First-principles data

hcp Pd (P63/mmc) | GGA-PBE | electronic density of states near the Fermi level (within about 0.2 eV) 2.276 states/eV per atom | mean carrier speed at the Fermi energy 2.527 10⁵ m/s
Mn3C (Cmcm), at 6 GPa | r2SCAN+rVV10 (remark: doubtful) | electronic density of states near the Fermi level (within about 0.2 eV) 1.033 states/eV per atom
Hf<sub>3</sub>As<sub>2</sub>S<sub>3</sub> (P-62m), constrained to the Hf<sub>3</sub>P<sub>2</sub>S<sub>3</sub> lattice | GGA-PBE | electronic density of states near the Fermi level (within about 0.2 eV) 0.147 states/eV per atom
GaCdCuO<sub>3</sub> (P3m1), at 8 gigapascals | GGA-PBEsol | electronic density of states near the Fermi level (within about 0.2 eV) 0.567 states/eV per atom
Sn<sub>2</sub>Cu<sub>2</sub>La (P4/nmm), +4.5% [001] uniaxial strain, lateral dimensions fixed | r²SCAN (remark: doubtful: the k-mesh, or the interpolation on it, may be too coarse) | electronic density of states near the Fermi level (within about 0.2 eV) 0.349 states/eV per atom
Pd2Ge (P63/mmc), on the lattice of Ni2Ge | GGA-PBEsol | electronic density of states near the Fermi level (within about 0.2 eV) 0.330 states/eV per atom
Ta<sub>2</sub>Zr (I4/mmm), +3% [001] uniaxial strain, lateral dimensions fixed | rSCAN | electronic density of states near the Fermi level (within about 0.2 eV) 1.194 states/eV per atom
ordered Hf<sub>0.5</sub>Zr<sub>0.5</sub> (R-3m) | GGA-PBEsol | electronic density of states near the Fermi level (within about 0.2 eV) 1.439 states/eV per atom | mean carrier speed at the Fermi energy 4.734 10⁵ m/s
PdCuNiSn (F-43m), at 5 GPa | GGA-PBE | electronic density of states near the Fermi level (within about 0.2 eV) 0.501 states/eV per atom | mean carrier speed at the Fermi energy 7.037 10⁵ m/s
MoTi<sub>2</sub>ZrN<sub>4</sub> (R3m) | GGA-PBEsol | electronic density of states near the Fermi level (within about 0.2 eV) 0.470 states/eV per atom
Be2Ta (Fd-3m), at 9 GPa | GGA-PBEsol | electronic density of states near the Fermi level (within about 0.2 eV) 0.640 states/eV per atom
Nb<sub>3</sub>W (P4/mmm), under biaxial strain of +0.8% in the (100) plane | revPBE | electronic density of states near the Fermi level (within about 0.2 eV) 1.162 states/eV per atom | strain-induced change in total energy 1.290 meV/atom | avg. in-plane stress (+ = tension) 1.508 GPa
SbBN<sub>2</sub> (Pmmn), at 3 gigapascals | GGA-PBEsol | electronic density of states near the Fermi level (within about 0.2 eV) 0.281 states/eV per atom
tantalum(IV) sulfide, 2D form, constrained to the TaSe<sub>2</sub> lattice | LDA | electronic density of states near the Fermi level (within about 0.2 eV) 0.795 states/eV per atom
BiAuAg<sub>2</sub> (F-43m) | GGA-PBE | electronic density of states near the Fermi level (within about 0.2 eV) 0.495 states/eV per atom | mean carrier speed at the Fermi energy 6.935 10⁵ m/s
PtCoFe (I4mm) | LDA | electronic density of states near the Fermi level (within about 0.2 eV) 1.235 states/eV per atom | mean carrier speed at the Fermi energy 2.744 10⁵ m/s | spin polarisation near the Fermi level -50.97 % | largest single-site spin moment (m<sub>max</sub>) 2.706 μB